Calculated properties

PtRhTe₆ in No. 148 / r2SCAN+rVV10 / N(E_F): 0.42 per eV per atom
Y₂Fe₃Ga₉ in No. 63 / r²SCAN / N(E_F): 0.38 per eV per atom
Mg₅RhCu in No. 63 / r²SCAN / N(E_F): 0.34 per eV per atom
Pt₅CuZn₆ in No. 65 / r²SCAN / N(E_F): 0.23 per eV per atom